- MnIr2Co (space group P4/mmm): r²SCAN a-axis lattice constant 3.873 Å, c 3.547 Å
- Ru2Co3 (space group C2/m): GGA-PBEsol (remark: without LO-TO splitting) ω_max(Γ) 262 1/cm
- CaMgF4, (001) film, about 8 Å thick (on the ordered crystal's own axes), with Br for the outermost F: HSEsol ionization potential (IP) 7.9 eV
- Ni3AgSn2Bi (space group Cm): HSE electronic density of states near the Fermi level (within about 0.2 eV) 0.359 states/eV per atom
- Ag3VTe4 (space group Pmn21), Br_Te (site 3 of 3), 1 in every 16 substituted: r²SCAN a-axis lattice constant 8.565 Å, lattice constant b 7.780 Å, c 7.329 Å, atomic volume change ΔΩ/Ω0 -0.767 %
- LaRhPdGa2 (100) surface (space group P4/nmm), 6.5-Å-thick slab: vdW-DF3-opt2 electronic density of states near the Fermi level (within about 0.2 eV) 0.730 states/eV per atom
- YAgAl (11-20) surface (space group P-6m2), 11.4-Å-thick slab: GGA-PBEsol (remark: doubtful: the cells may differ in a second way, such as a distortion that only some of them made, so their differences needn't come from the stated change) surface energy per unit area 1.4 J m⁻²
- MgPd5Ga (space group P4/mmm), neutral Pd-on-Mg antisite, 28-atom cell, from the pure elements: r²SCAN energy of formation 1.6 eV